Computed values

1. Cu2STe (space group P4mm, No. 99), bromine-for-sulfur substitution (Br_{S}), 12.5% Br substitution: LDA density of states within about 0.4 eV of the Fermi level 0.560 states/eV per atom
2. Ca2Al3Si4 (space group P2_1, No. 4): PBEsol density of states within about 0.4 eV of the Fermi level 0.372 states/eV per atom
3. orthorhombic FeB4, copper-for-iron substitution (Cu_{Fe}), 1/8 substitution: HSE06 density of states within about 0.4 eV of the Fermi level 0.162 states/eV per atom
4. BaMgCu2Si2 (space group P-3m1, No. 164), zinc-for-copper substitution (Zn_{Cu}), 12.5% Zn substitution: mTASK density of states within about 0.4 eV of the Fermi level 0.353 states/eV per atom